DFT results

Q: What does harmonic transition-state theory on RPBE//rev-vdW-DF2 give for the dissociation of adsorbed CH₃OH into adsorbed CH₂OH and H on Rh(211) with 1.7 preadsorbed Cp ligands per nm² (surface cell area 1.78 nm²) (remark: the search may have missed a lower arrangement of the layer)?
A: The log10 of the forward rate constant in s⁻¹ (200 °C) is 6.6, the log10 of the forward rate constant in s⁻¹ (300 °C) is 7.5, the log10 of the forward rate constant in s⁻¹ (400 °C) is 8.2 and the log10 of the backward rate constant in s⁻¹ (300 °C, per site at unit coverages) is 4.6.

Q: What does harmonic transition-state theory on optB88-vdW//rev-vdW-DF2 give for the reaction SiH2Cl2* → SiHCl2* + H* on Co/Si-terminated CoSi(100) precovered with 4.3 PF3 per nm² (1.17 nm² cell) (remark: the same calculation in rev-vdW-DF2 missed its lab check on clean surfaces' barriers)?
A: The log10 of the forward rate constant in s⁻¹ (200 °C) is 11.6, the log10 of the forward rate constant in s⁻¹ (300 °C) is 11.8, the log10 of the forward rate constant in s⁻¹ (400 °C) is 12.0, the log10 of the backward rate constant in s⁻¹ (300 °C, per site at unit coverages) is 10.1 and the log10 of the reaction probability per collision from the gas (300 °C, if the layer doesn't block it) is 0.0.

Q: What does harmonic transition-state theory on optB88-vdW//rev-vdW-DF2 give for the decomposition of surface-bound SiH₃Cl to surface-bound SiH₃ and Cl on Si-terminated PtSi(011) (b < a < c) bearing an F precoverage of 5.1 per nm² (surface cell area 1.58 nm²) (remark: the same calculation in rev-vdW-DF2 missed its lab check on clean surfaces' barriers)?
A: The log10 of the forward rate constant in s⁻¹ (200 °C) is -4.1, the log10 of the forward rate constant in s⁻¹ (300 °C) is -1.4, the log10 of the forward rate constant in s⁻¹ (400 °C) is 0.5 and the log10 of the reaction probability per collision from the gas (300 °C, if the layer doesn't block it) is -13.1.

Task: estimate the harmonic transition-state theory on rev-vdW-DF2 result for decomposition of surface-bound Ru(cyclo-CH₂CHCHCHCHCH)(CO)₃ to adsorbed Ru(CO)₃ and adsorbed cyclo-CH₂CHCHCHCHCH on ruthenium (101̄5) (remark: this method missed its lab check on barriers; an adsorbate's ring lies on the surface, and has nearly left its metal).
Answer: log10 of the forward rate constant in s⁻¹ (200 °C) 9.3, log10 of the forward rate constant in s⁻¹ (300 °C) 10.0 and log10 of the forward rate constant in s⁻¹ (400 °C) 10.5

Q: What does harmonic transition-state theory on RPBE//rev-vdW-DF2 give for the reaction MoH2Cp2* → MoH2(Cp)* + (Cp)* on Si-terminated tetragonal MoSi2(112) precovered with 7.3 H per nm² (1.65 nm² cell) (remark: the surface itself rearranges; the layer rearranges into a higher form than its reference, and a lower one may exist; DFT didn't follow the whole path; may be too fast, as any rise to the separated fragments isn't counted)?
A: The log10 of the forward rate constant in s⁻¹ (200 °C) is -15.5, the log10 of the forward rate constant in s⁻¹ (300 °C) is -10.7, the log10 of the forward rate constant in s⁻¹ (400 °C) is -7.2 and the log10 of the reaction probability per collision from the gas (300 °C, if the layer doesn't block it) is -28.9.

Task: estimate the harmonic transition-state theory on rev-vdW-DF2 result for Ir(CH₂CHCH₂)₃* + H* → Ir(CH₂CHCH₂)₂* + CH₃CHCH₂* on Ir(100) (remark: this method missed its lab check on barriers; only an estimate, as no saddle converged).
Answer: log10 of the forward rate constant in s⁻¹ (200 °C, per site at unit coverages) 9.0, log10 of the forward rate constant in s⁻¹ (300 °C, per site at unit coverages) 9.6, log10 of the forward rate constant in s⁻¹ (400 °C, per site at unit coverages) 10.1 and log10 of the backward rate constant in s⁻¹ (300 °C, per site at unit coverages) -21.5

Task: estimate the harmonic transition-state theory on r2SCAN+rVV10//rev-vdW-DF2 result for the ligand-loss step Al(CH₃CH(CH₂)CH₃)3Cl(ad) → Al(CH₃CH(CH₂)CH₃)2Cl(ad) + CH₃CH(CH₂)CH₃(ad) on the Al-terminated NiAl(100) slab (remark: the same calculation in rev-vdW-DF2 missed its lab check on barriers).
Answer: log10 of the forward rate constant in s⁻¹ (200 °C) 7.9, log10 of the forward rate constant in s⁻¹ (300 °C) 8.9, log10 of the forward rate constant in s⁻¹ (400 °C) 9.5 and log10 of the backward rate constant in s⁻¹ (300 °C, per site at unit coverages) -1.5

Task: estimate the harmonic transition-state theory on RPBE//rev-vdW-DF2 result for *RuHF₄ + *H → *RuF₄ + *H₂ on the mixed Al/Ru-terminated RuAl(110) surface (remark: only an estimate, as no saddle converged).
Answer: log10 of the forward rate constant in s⁻¹ (200 °C, per site at unit coverages) -1.9, log10 of the forward rate constant in s⁻¹ (300 °C, per site at unit coverages) 0.8, log10 of the forward rate constant in s⁻¹ (400 °C, per site at unit coverages) 2.7 and log10 of the backward rate constant in s⁻¹ (300 °C, per site at unit coverages) -0.4

Q: What does harmonic transition-state theory on optB88-vdW//rev-vdW-DF2 give for the reaction Mo(CH2CHCH2)Cp(CO)2* → Mo(CH2CCH2)Cp(CO)2* + H* on Mo(321) precovered with 1.8 CH2CHCH2 per nm² (surface cell area 1.67 nm²) (remark: the same calculation in rev-vdW-DF2 missed its lab check on clean surfaces' barriers; the layer rearranges into a higher form than its reference, and a lower one may exist; an adsorbate's ring lies on the surface, and has nearly left its metal; the search may have missed a lower arrangement of the layer; may be too fast, as any rise to the separated fragments isn't counted)?
A: The log10 of the forward rate constant in s⁻¹ (200 °C) is 3.8, the log10 of the forward rate constant in s⁻¹ (300 °C) is 5.6 and the log10 of the forward rate constant in s⁻¹ (400 °C) is 6.8.

Q: What does harmonic transition-state theory on RPBE//rev-vdW-DF2 give for *CHCHCHCHCH → *CHCHCCHCH + *H on the Co/Si-terminated CoSi₂(110) facet?
A: The log10 of the forward rate constant in s⁻¹ (200 °C) is 7.8, the log10 of the forward rate constant in s⁻¹ (300 °C) is 8.7, the log10 of the forward rate constant in s⁻¹ (400 °C) is 9.4 and the log10 of the backward rate constant in s⁻¹ (300 °C, per site at unit coverages) is 3.6.

Q: What does harmonic transition-state theory on RPBE//rev-vdW-DF2 give for the reaction Al(CH3CH(CH2)CH3)2(CH2CHCH2)* → Al(CH3CH(CH2)CH3)2* + CH2CHCH2* on Al-terminated Ni2Al3(10-11)?
A: The log10 of the forward rate constant in s⁻¹ (200 °C) is 13.0, the log10 of the forward rate constant in s⁻¹ (300 °C) is 12.9, the log10 of the forward rate constant in s⁻¹ (400 °C) is 12.9, the log10 of the backward rate constant in s⁻¹ (300 °C, per site at unit coverages) is 7.0 and the log10 of the reaction probability per collision from the gas (300 °C) is -0.2.

Task: estimate the harmonic transition-state theory on rev-vdW-DF2 result for the reaction Ti(CH3CH(CH3)O)4* → Ti(CH3CH(CH3)O)3* + CH3CH(CH3)O* on Si-terminated C54-TiSi2(111) precovered with 7.7 CH3 per nm² (1.82 nm² cell) (remark: this method missed its lab check on clean surfaces' barriers; the surface itself rearranges; an adsorbed state may be short-lived; the layer rearranges into a higher form than its reference, and a lower one may exist; a lower path, on which other bonds change too, may exist; may be too fast, as any rise to the separated fragments isn't counted).
Answer: log10 of the forward rate constant in s⁻¹ (200 °C) -20.6, log10 of the forward rate constant in s⁻¹ (300 °C) -15.4 and log10 of the forward rate constant in s⁻¹ (400 °C) -11.7